First-principles data

- intermetallic WCu in No. 129: AM05 (remark: doubtful: it includes the strain energy of another functional's geometry) ΔH_f 0.34 eV per atom
- WVCO in No. 156: DFT-PBE minimum optical phonon frequency ω_min at the Γ point (imaginary modes negative) 87.78 cm-1
- Hf₂N₂O in No. 36: HSE06@PBE computed VBM–CBM gap 4.44 eV
- Sr₂ZrHfO₆ (strontium zirconium hafnium oxide) in No. 12: DFT-PBE mean Hf-site bond distance (CN = 6) 2.100 Å
- Cu₃TaTe₄ (copper tantalum telluride) in No. 215: DFT-PBE computed min. direct gap 1.601 eV
- Mo₃TlN (molybdenum thallium nitride) in No. 221: DFT-PBE ρ 11.35 g/cc, mean NN distance 2.273 Å, length of lattice vector a 4.199 Å, mean Mo-site bond distance (CN = 2) 2.099 Å
- MoFeB₂ (molybdenum iron boride) in No. 26, ε_biax = +2% in the (100) plane: DFT-PBEsol maximum distance from Mo to its first-shell neighbors 2.377 Å, out-of-plane strain normal to (100) -1.456 %
- AlGaO₃ (aluminum gallium oxide) in No. 155: DFT-PBEsol average volume per atom 9.1 Å^3/atom
- CdMg₂AsP in No. 25, under uniaxial strain of -2.4% in the [010] direction: DFT-PBEsol length of lattice vector a 3.847 Å, lattice constant b 3.763 Å, unit-cell parameter c 20.84 Å, ρ 4.408 g/cc, mean NN distance 2.642 Å, shortest As nearest-neighbour distance 2.680 Å
- ZrC (zirconium carbide) in No. 186, input structure: variant 2 in space group P63mc: DFT-PBEsol ρ 5.381 g/cc, mean NN distance 2.172 Å, length of lattice vector a 3.633 Å, unit-cell parameter c 16.73 Å, shortest Zr–X distance (X any atom) 2.142 Å; vs measured: ZrC (Fm-3m): density = 6.7 g/cm³ (theoretical density)
- ZnCdS2 in P4/mmm: PET-MAD-S 1.6 (machine-learned potential) ΔH_f -0.67 eV per atom
- MgGe₃Zn₂O₆ in No. 156: r²SCAN+rVV10 computed VBM–CBM gap 0.68 eV